DFT results

Formula, Space group, Case, Method, Remark, Result
GaPdSc, "P63/mmc, #194", -, r²SCAN, -, bulk modulus 116 GPa
AgH2OCl, "Pmma, #51", -2% biaxial strain in the (001) plane, r²SCAN, -, volume 13.7 Å³/atom
Zr4MgN5, "Immm, #71", -, vdW-DF-C09, -, density of states within about 0.2 eV of the Fermi level 0.248 states/eV per atom
Cu6Co3TiZr2, "Fmmm, #69", +1.6% biaxial strain in the (001) plane, EAM (force field), doubtful: it relaxed to a cell whose proportions differ from the given one's by over 8%, "energy relative to the unstrained cell 4.671 meV/atom; mean in-plane stress, positive in tension 3.473 GPa"
MnFe3PtNi3, Cm, +3.6% shear strain between [010] and [001], GGA-PBEsol, not the ground state, mean distance to the nearest neighbour 2.468 Å; shortest distance from Fe to its first shell of neighbours 2.430 Å; longest distance from Fe to its first shell of neighbours 2.621 Å
Ga2Pu, "P6/mmm, #191", -, WC, -, density of states within about 0.2 eV of the Fermi level 1.929 states/eV per atom; mean Fermi velocity 1.499 10⁵ m/s; spin polarisation near the Fermi level 68.47 %; largest spin moment on one atom 4.969 μB
MnBGe, "P21/m, #11", -, HSE, -, volume 10.5 Å³/atom
CuPdAu7, P-31m, -, vdW-DF-cx, -, computed band gap 0.00 eV
Ni3In2Bi, P6/mmm, +2.25% biaxial strain in the (0001) plane, HSE, -, density of states within about 0.2 eV of the Fermi level 0.393 states/eV per atom
CuBa2O3, "Immm, #71", -1.2% uniaxial strain along [010], SCAN+rVV10, -, computed band gap 0.00 eV
MoCrF6, "R-3, #148", -, GGA-PBEsol, -, lattice constant a 5.046 Å; lattice constant c 13.76 Å; density 4.300 g/cm³; mean distance to the nearest neighbour 1.946 Å
CdAg2SiS3Te, "Cm, #8", +0.8% biaxial strain in the (001) plane, HSE, -, computed band gap 1.53 eV